Computed values

At the HISS level, C on O's site with added H near the interface of amorphous Al2O3 on amorphous In3GaZn2O8 (2.3 Å into the amorphous In3GaZn2O8 from interface 1) (remark: one site in one model; the glass itself may hold the carrier; the passivant doesn't stay bonded at the defect; includes a wider rearrangement of the stack; an unsure charge correction; its depth differs with its charge; the same calculation in HSE06 missed its lab check) shows a thermodynamic charge-state transition energy (+7/+5) measured from the valence band top of amorphous In$_3$GaZn$_2$O$_8$ of 2.96 eV.
At the TASK level, a single oxygen vacancy flanked by 2 N that substitute for 2 O, near the interface of amorphous HfO$_2$ on amorphous In$_3$GaZn$_2$O$_8$ (0.5 Å deep in a-In$_3$GaZn$_2$O$_8$, measured from interface 1) (remark: one site in one model; the glass itself may hold the carrier; involves a charge at which two N have bonded as N2 or its anion; the defect moves or rebonds away from this site; the same calculation in HSE06 missed its lab check) shows a thermodynamic charge-state transition energy (+5/-2) measured from the valence band top of amorphous In$_3$GaZn$_2$O$_8$ of 1.47 eV.